First-principles data

r²SCAN ΔSCF on r²SCAN+rVV10 geometries gives a surface W atom (bonded to H and 10 W, and to C of the adsorbate; level with the adsorbate-free surface's top heavy atom; one of 5 alike) beside the adsorbed product of the step AlMe* → Al* + Me* (earlier: AlMe3 monomer dissociates at its bond to Me, then the fragment gives Me to the face) on bare W(110) (coverage 0.88 per nm²) (remark: its lab check passed, but had no case like this; the product may have lower forms) a core-level W 4f7/2 binding energy (from the Fermi level, calibrated to one measured line) of 31.23 eV, a core-level W 4f7/2 binding-energy shift (relative to the substrate's own line) of -0.16 eV, an initial-state part of the W 4f7/2 shift (relative to the substrate's own line) of 0.01 eV and a final-state (screening) part of the W 4f7/2 shift (relative to the substrate's own line) of -0.17 eV.